Task: estimate the r2SCAN meta-GGA result for AuInLa₃Mg₂Pt₂ (Amm2, no. 38).
Answer: closest Mg–Au contact distance 2.77 Å, closest Au–In contact distance 2.89 Å, closest Mg–Pt contact distance 2.97 Å and closest La–Pt contact distance 3.11 Å

Q: What does r2SCAN meta-GGA give for La6Co3In (P21/m)?
A: The closest La–Co contact distance is 2.59 Å and the closest La–In contact distance is 3.42 Å.